DFT results

## monoclinic Sc4S5Se in C2/m, monoclinic, (010) slab, 7.4-Å-thick slab
rev-vdW-DF2 results
remark: doubtful: it includes the strain energy of another functional's geometry
γ_surf: 0.79 J/m2

## tetragonal MgCd4O5 in I4/m, tetragonal, (001) slab, 9.2-Å-thick slab
r²SCAN+D3(BJ) results
remark: doubtful: it includes the strain energy of another functional's geometry
γ_surf: 1.02 J/m2

## rhombohedral MgAu4Zn2Al in R-3m, rhombohedral, (10-10) slab, 6.5-Å-thick slab
DFT-PBEsol results
γ_surf: 1.10 J/m2

## tetragonal HfCoSi in I4/mmm, tetragonal, (100) slab, 7.4-Å-thick slab
DFT-r2SCAN results
γ_surf: 2.60 J/m2

## tetragonal SrBe2P2 in I4/mmm, tetragonal, (101) slab, 10.5-Å-thick slab
DFT-HSE06 results
γ_surf: 0.74 J/m2

## hexagonal Y3CoAl3Sn2 in P-62m, hexagonal, (10-10) slab, 18.6-Å-thick slab
MACE-MPA-0 (machine-learned potential) results
γ_surf: 0.98 J/m2

## monoclinic In3Se2S2 in C2/m, monoclinic, (010) slab, 5.8-Å-thick slab
r²SCAN+D3(BJ)-ATM results
γ_surf: 0.61 J/m2

## rhombohedral La2CuSi in R3m, rhombohedral, (11-20) slab, 6.3-Å-thick slab
DFT-r2SCAN results
γ_surf: 1.00 J/m2